DFT results

## CrFe3Sb4(10-10) slab (P-3m1, #164), 10.2 Å film
TM results
magnetization M: 0.96 Bohr magnetons per atom

## BaPt4Pd8 (C2/m, #12), neutral Pd-on-Pt antisite defect (Pd_Pt), 26-atom cell
r²SCAN+D3(BJ)-ATM results
DOS near E_F (about ±0.4 eV): 1.138 states/eV per atom

## Hf3Au5 (P4/mmm)
GGA-PBEsol results
DOS near E_F (about ±0.2 eV): 0.536 states/eV per atom
modulus of rigidity (Hill average): 44.57 GPa
polycrystalline Young's modulus (Hill): 123.0 GPa
elastic modulus C11: 191.7 GPa
elastic modulus C12: 173.7 GPa
elastic modulus C13: 141.2 GPa

## Nb2N3 (Pnma)
PET-OMAD-S (machine-learned potential) results
formation energy per atom: -1.14 eV per atom